DFT results

r²SCAN+rVV10 gives CdHgMg (I4mm, tetragonal) a shear elastic modulus of 17 GPa and an E-modulus of 46 GPa. r²SCAN predicts that LuScPdB3C3Bi (R3, rhombohedral) has a shear elastic modulus of 66 GPa and an E-modulus of 165 GPa. r²SCAN predicts that Tl2AlGe4BO12 (I-4) has a shear elastic modulus of 25.1 GPa and an E-modulus of 65 GPa. r²SCAN gives Be4Si2C5 (P-3m1, trigonal) a shear elastic modulus of 130 GPa and an E-modulus of 321 GPa. r²SCAN gives Ga6La4O15 (Cm, monoclinic) a shear elastic modulus of 52 GPa and an E-modulus of 138 GPa. r²SCAN gives SnHfGeO6 (Pna2_1, orthorhombic) a shear elastic modulus of 91 GPa and an E-modulus of 237 GPa. r²SCAN predicts that SnO2 (Pnma, orthorhombic) has a shear elastic modulus of 53 GPa and an E-modulus of 130 GPa. As measured, SnO2 (P42/mnm) has a Young's modulus of 233 GPa. As measured, SnO2 (rutile, P42/mnm) has a shear modulus of 101.67 GPa (298 K, Hill average from single-crystal constants, ultrasonic pulse). r²SCAN predicts that Cd2MgSb2 (P-3m1, trigonal) has a shear elastic modulus of 16 GPa and an E-modulus of 42 GPa. r²SCAN gives Ge4TeO11 (P-1) a shear elastic modulus of 129 GPa and an E-modulus of 318 GPa. r²SCAN predicts that AlMoP (Fdd2, orthorhombic) has a shear elastic modulus of 94 GPa and an E-modulus of 242 GPa. r²SCAN+rVV10 predicts that MgSeO3 (Pnma, orthorhombic) has a shear elastic modulus of 65 GPa and an E-modulus of 160 GPa. r²SCAN+U predicts that GeW18O38 (P3) has a shear elastic modulus of 137 GPa and an E-modulus of 343 GPa. r²SCAN gives In3MgN4 (P-43m, cubic) a shear elastic modulus of 39 GPa and an E-modulus of 106 GPa. r²SCAN predicts that SnMg2O4 (Cmmm, orthorhombic) has a shear elastic modulus of 74 GPa and an E-modulus of 182 GPa. r²SCAN gives MgYGe (P-62m, hexagonal) a shear elastic modulus of 50 GPa and an E-modulus of 121 GPa. r²SCAN predicts that BaWO3F2 (Pbcm) has a shear elastic modulus of 19 GPa and an E-modulus of 49 GPa. r²SCAN gives In6Cd4Sb12Te (I-43m, cubic) a shear elastic modulus of 17 GPa and an E-modulus of 44 GPa. r²SCAN predicts that Fe4RuSi5 (P4/mmm) has a shear elastic modulus of 126 GPa and an E-modulus of 328 GPa. r²SCAN predicts that CoTa4Si (P4/mbm, tetragonal) has a shear elastic modulus of 122 GPa and an E-modulus of 311 GPa. r²SCAN+rVV10 predicts that NdSbSe (Pnma, orthorhombic) has a shear elastic modulus of 31 GPa and an E-modulus of 78 GPa. r²SCAN predicts that AuSr2Si3 (Pmma, orthorhombic) has a shear elastic modulus of 53 GPa and an E-modulus of 126 GPa. r²SCAN predicts that Ag2GeO3 (P212121) has a shear elastic modulus of 17 GPa and an E-modulus of 49 GPa. r²SCAN+rVV10 predicts that Zr3Ag (Fm-3m) has a shear elastic modulus of 22.4 GPa and an E-modulus of 62.2 GPa. r²SCAN gives CaLaSiI3 (P-3m1) a shear elastic modulus of 6 GPa and an E-modulus of 17 GPa. r²SCAN+U gives CsTaW6SbO26N (P1, triclinic) a shear elastic modulus of 66 GPa and an E-modulus of 166 GPa. r²SCAN+U predicts that K4NaCaNi6O12 (P1) has a shear elastic modulus of 27 GPa and an E-modulus of 70 GPa. r²SCAN predicts that Cu3PS4 (I-42m, tetragonal) has a shear elastic modulus of 37 GPa and an E-modulus of 99 GPa. r²SCAN gives Pb2V3O9 (P-3m1) a shear elastic modulus of 106 GPa and an E-modulus of 272 GPa. r²SCAN+rVV10 predicts that GaNi3Te2 (R3m, rhombohedral) has a shear elastic modulus of 24 GPa and an E-modulus of 63 GPa. r²SCAN gives Cu2AgPSe4 (I-4, tetragonal) a shear elastic modulus of 21 GPa and an E-modulus of 57 GPa. r²SCAN predicts that Tl8CaO5 (R-3m) has a shear elastic modulus of 12 GPa and an E-modulus of 31 GPa. r²SCAN+U predicts that LiAg3Ni2O6 (C2/m) has a shear elastic modulus of 47 GPa and an E-modulus of 129 GPa.